Calculated properties

Compound; Case; Theory; Remark; ¹⁷O quadrupole coupling C_Q (eQV_zz/h) [MHz]; EFG asymmetry parameter η
InGaZnO4 quenched into the amorphous state at 270 K ps⁻¹; "O atom (bonded to 2 In and 1 Ga; 3.62 Å from the defect) at an O vacancy (charge 0; the missing O was bonded to 2 In and 1 Ga; nearest metals In at 1.7 Å, In at 2.1 Å, Ga at 2.4 Å, Ga at 3.1 Å and Ga at 3.4 Å)"; DFT-r2SCAN; "such values missed their lab check; a learned potential made the glass; the structure isn't a minimum in HSE06"; 5.51; 0.12